Computed values

HSE06+D3 predicts that an ultrathin sheet of GaTeSiAs (parallel-stacked bilayer, Te on top of Te) has a calculated smallest valence-to-conduction band gap at the same k-point of 1.512 eV and an interlayer binding energy of the bilayer of 0.197 J/m².
DFT (LDA) predicts that an ultrathin sheet of HfSSe has a calculated smallest valence-to-conduction band gap at the same k-point of 1.431 eV.
sX-LDA gives a sheet of Te2As2S (two layers, turned 180°, Te over S) a calculated smallest valence-to-conduction band gap at the same k-point of 1.120 eV.
DFT-r2SCAN gives an ultrathin sheet of ZrSeHI (two monolayers in the same orientation, selenium above zirconium) a calculated smallest valence-to-conduction band gap at the same k-point of 0.571 eV.
r²SCAN+D3(BJ) gives a sheet of NbS2H (two layers, turned 180°, S over Nb) a calculated smallest valence-to-conduction band gap at the same k-point of 2.479 eV.
HSEsol gives a sheet of Po3Bi2 (two layers, turned 180°, Po over a deeper Po) a calculated smallest valence-to-conduction band gap at the same k-point of 0.597 eV.
DFT-PBEsol gives an ultrathin sheet of WSTe (two monolayers in the same orientation, sulfur above tellurium) (remark: doubtful: the gap is so narrow that the bands may be crossed or inverted) a calculated smallest valence-to-conduction band gap at the same k-point of 0.382 eV.
DFT (LDA) gives a sheet of PbAt2 (two layers, parallel, At over a deeper At) a calculated smallest valence-to-conduction band gap at the same k-point of 1.784 eV.